Calculated properties

According to hybrid DFT (HSE06), the carbon-aluminum pair (C_O–Al_Zr) in HZO (Pc, no. 7) (polar orthorhombic phase, Hf and Zr in alternate (001) planes, charge 0, spin 1/2, on the O site with 1 Hf and 2 Zr at a mean 2.11 Å, about C1 symmetry, nucleus: C with 1 O at 1.48 Å, 1 Al at 1.94 Å and 1 Hf at 2.31 Å, part of the defect and with the most spin) has a principal ¹³C hyperfine coupling constant of smallest magnitude of 12.9 MHz, an A(¹³C) principal value (second largest in magnitude) of 18.1 MHz, a principal ¹³C hyperfine coupling constant of largest magnitude of 219 MHz and a core spin-polarisation contribution to the ¹³C Fermi contact term of -77.6 MHz.

According to hybrid DFT (HSE06), a substitutional silver atom (Ag_C) in diamond (carbon) (charge +2, spin 1/2, about C3v symmetry, nucleus: C with 3 C at 1.49 Å and 1 Ag at 1.89 Å, with the most spin) has a principal ¹³C hyperfine coupling constant of smallest magnitude of 14.9 MHz, an A(¹³C) principal value (second largest in magnitude) of 14.9 MHz, a principal ¹³C hyperfine coupling constant of largest magnitude of 193 MHz and a core spin-polarisation contribution to the ¹³C Fermi contact term of -72.1 MHz.

At the hybrid DFT (HSE06) level, interstitial Mo in 4H-SiC (P63mc) (4H polytype, charge +1, spin 1/2, about C3v symmetry, nucleus: C with 4 Si at 1.88 to 1.99 Å and 1 Mo at 2.31 Å, 2.31 Å from the atom with the most spin, mean of 3 alike) shows a principal ¹³C hyperfine coupling constant of smallest magnitude of -4.62 MHz, an A(¹³C) principal value (second largest in magnitude) of -5.39 MHz, a principal ¹³C hyperfine coupling constant of largest magnitude of -6.08 MHz and a core spin-polarisation contribution to the ¹³C Fermi contact term of 0.63 MHz.